An O atom (bonded to 1 In, 1 Ga and 2 Zn; 3.28 Å from the defect) at interstitial H (charge -1; as a hydroxyl; nearest metals Zn at 2.5 Å, Zn at 2.5 Å, In at 2.6 Å, Ga at 2.7 Å and Ga at 2.9 Å) in InGaZnO₄ in a low-density amorphous state at 5.53 g/cm³ was studied in DFT-r2SCAN (remark: such values missed their lab check; a learned potential made the glass; metals trap two of the electrons, and in HSE06 such forms are almost never as stable as charge +1), where its quadrupole coupling C_Q of ¹⁷O equals -3.34 MHz and its field-gradient asymmetry η equals 0.48.